crystal; space group; theory; result; measured
Zr3Zn3O; Fd-3m; r2SCAN+rVV10; "density 7.40 g/cm³; energy relative to competing phases 12 meV atom⁻¹; cohesive energy 4.79 eV per atom; density of states at the Fermi level 0.59 per eV per atom"; -
TbAlSn2O7; P21/c; r2SCAN+rVV10; "density 6.25 g/cm³; energy relative to competing phases 158 meV atom⁻¹"; -
ZrSnO4; I41/a; r2SCAN+rVV10; "density 6.67 g/cm³; energy relative to competing phases 75 meV atom⁻¹; cohesive energy 6.28 eV per atom"; -
zinc-blende GaSb; -; r2SCAN+rVV10; "density 5.59 g/cm³; energy relative to competing phases -206 meV atom⁻¹; cohesive energy 3.12 eV per atom"; density = 5.613 g/cm³ (300 K), cohesive energy = 3 eV per atom (zincblende)
CaFe4Al8 intermetallic; I4/mmm; r2SCAN; "density 4.13 g/cm³; energy relative to competing phases -25 meV atom⁻¹; cohesive energy 4.11 eV per atom; density of states at the Fermi level 0.46 per eV per atom"; -
Sc4SbTe4; I4/m; r2SCAN+rVV10; "density 5.44 g/cm³; energy relative to competing phases 79 meV atom⁻¹; cohesive energy 4.60 eV per atom; density of states at the Fermi level 0.33 per eV per atom"; -
Li12MgFe3(HPO4)4(PO4)4; P-1; r2SCAN+U; "density 3.04 g/cm³; energy relative to competing phases 29 meV atom⁻¹"; -
CdCN2; R-3m; r2SCAN+rVV10; "density 4.86 g/cm³; energy relative to competing phases -27 meV atom⁻¹; cohesive energy 4.70 eV per atom"; -
magnesium niobium oxide MgNbO4; P-1; r2SCAN+rVV10; "density 4.09 g/cm³; energy relative to competing phases 130 meV atom⁻¹; cohesive energy 5.98 eV per atom"; -
yttrium aluminum selenide YAlSe3; Pm; r2SCAN; "density 4.12 g/cm³; energy relative to competing phases 16 meV atom⁻¹; cohesive energy 4.65 eV per atom"; -
hafnium sulfide Hf9S17; P3m1; r2SCAN; "density 5.67 g/cm³; cohesive energy 5.85 eV per atom; density of states at the Fermi level 0.35 per eV per atom"; -
La2(CN2)3; C2/c; r2SCAN; "density 4.41 g/cm³; energy relative to competing phases 6 meV atom⁻¹; cohesive energy 6.32 eV per atom"; -
magnesium silicide MgSi23; Pm-3n; r2SCAN; "density 2.10 g/cm³; energy relative to competing phases 128 meV atom⁻¹; cohesive energy 4.43 eV per atom; density of states at the Fermi level 0.06 per eV per atom"; -
Ta3W2Os; Cmmm; r2SCAN; "density 18.46 g/cm³; energy relative to competing phases 6 meV atom⁻¹; cohesive energy 8.27 eV per atom; density of states at the Fermi level 0.44 per eV per atom"; -
calcium molybdenum oxide Ca2Mo3O8; P-1; r2SCAN+U; "density 4.72 g/cm³; energy relative to competing phases 46 meV atom⁻¹"; -
W11Cr5 intermetallic; Pm; PBEsol; "density 16.41 g/cm³; energy relative to competing phases 92 meV atom⁻¹; density of states at the Fermi level 0.59 per eV per atom"; -